First-principles data

With r2SCAN meta-GGA, we obtain for Ca11Si4O18S (I4/mmm) a shortest Si–O bond length of 1.63 Å, a shortest Ca–O bond length of 2.21 Å and a shortest Ca–S bond length of 3.14 Å.

With r2SCAN meta-GGA, we obtain for Yb2Si2O7 (C2/m) a shortest Si–O bond length of 1.62 Å and a shortest Yb–O bond length of 2.21 Å.

Calculations on Ti2Si2O7 (C2/m) with r2SCAN+U yield a shortest Si–O bond length of 1.61 Å and a shortest Ti–O bond length of 2.06 Å.

With r2SCAN+rVV10, we obtain for rhombohedral Ge4Sb2Te7 a shortest Ge–Te bond length of 2.96 Å and a shortest Sb–Te bond length of 2.98 Å.

Calculations on CdAs2O6 (P-31m) with r2SCAN meta-GGA yield a shortest As–O bond length of 1.83 Å and a shortest Cd–O bond length of 2.31 Å.

With r2SCAN+rVV10, we obtain for ordered CdTe0.8S0.2 (R3m) a shortest Cd–S bond length of 2.53 Å and a shortest Cd–Te bond length of 2.80 Å.

Calculations on Cu3AsS4 (P-43m) with r2SCAN meta-GGA yield a shortest Cu–S bond length of 2.27 Å and a shortest As–S bond length of 2.30 Å.

With r2SCAN meta-GGA, we obtain for Tb2Cu(SO4)2(OH)4 (P21/c) a shortest H–O bond length of 0.97 Å, a shortest S–O bond length of 1.45 Å, a shortest Cu–O bond length of 1.95 Å and a shortest Tb–O bond length of 2.34 Å.